Calculated properties

Formula	System	Functional	Remark	Lower limit of log10 of the uptake rate on Ru(0001) over that on ZrO2 (150 °C)	Lower limit of log10 of the uptake rate on Ru(0001) over that on ZrO2 (250 °C)	Lower limit of log10 of the uptake rate on Ru(0001) over that on ZrO2 (350 °C)	Upper limit of log10 of the uptake rate on Ru(0001) over that on ZrO2 (150 °C)	Upper limit of log10 of the uptake rate on Ru(0001) over that on ZrO2 (250 °C)	Upper limit of log10 of the uptake rate on Ru(0001) over that on ZrO2 (350 °C)
bare Ru(0001) vs. monoclinic ZrO2(-111) hydroxylated to 4.5 nm⁻² bridging OH	initial uptake of (benzene)(1,3-cyclohexadiene)ruthenium with no inhibitor, 10 Pa precursor partial pressure	transition-state theory on optB88-vdW//r2SCAN+rVV10 (no better than guessing on published processes)	r2SCAN+rVV10 missed its lab check on sticking probabilities; first steps on ideal surfaces, not a film's selectivity; the limits are for a further step that takes 1 s or no time; this approach missed its lab check on selectivity; uptake on Ru(0001) may be too high; uptake on ZrO2 may be too low	7.9	7.5	7.3	17.8	15.4	13.7